Simulation summary

## Cu₃Hf₄Os in I4₁/amd, no. 141
PBE results
ΔEf: -0.27 eV/atom

## K2CuAs in Cmcm
r2SCAN results
magnetization M: 0.00 Bohr magnetons per atom